According to rev-vdW-DF2, molybdenum adatom on a free-standing trigonal-prismatic (2H) MoSe2 monolayer (remark: the same atoms are lower as another defect; not checked against measurements) has a binding energy of the free neutral atom to the sheet (positive if bound) of 1.15 eV.

At the r2SCAN+rVV10 level, an adatom of Na on free-standing monolayer 1T-PtSe2 (remark: depends on the cell's size; not checked against measurements) shows a binding energy of the free neutral atom to the sheet (positive if bound) of 1.80 eV.

According to DFT-HSE06, an intralayer N interstitial in free-standing monolayer MoSi2N4 (remark: the same atoms are lower as another defect; not checked against measurements) has a binding energy of the free neutral atom to the sheet (positive if bound) of -1.27 eV.

At the r2SCAN+rVV10 level, free-standing SnO monolayer with an H adatom (remark: not checked against measurements) shows a binding energy of the free neutral atom to the sheet (positive if bound) of 1.06 eV.

At the rev-vdW-DF2 level, interstitial B inside the layer in free-standing monolayer 2H-WS2 (remark: the same atoms are lower as another defect; not checked against measurements) shows a binding energy of the free neutral atom to the sheet (positive if bound) of 2.05 eV.

At the DFT-HSE06 level, oxygen adatom on a free-standing trigonal-prismatic (2H) WSe2 monolayer (remark: the same atoms are lower as another defect; not checked against measurements) shows a binding energy of the free neutral atom to the sheet (positive if bound) of 2.05 eV.

At the DFT-HSE06 level, free-standing GaSe monolayer with an Au adatom (remark: not checked against measurements) shows a binding energy of the free neutral atom to the sheet (positive if bound) of 0.42 eV.

At the rev-vdW-DF2 level, S interstitial within a freestanding 2H-MoS2 monolayer (remark: the same atoms are lower as another defect; not checked against measurements) shows a binding energy of the free neutral atom to the sheet (positive if bound) of -2.88 eV.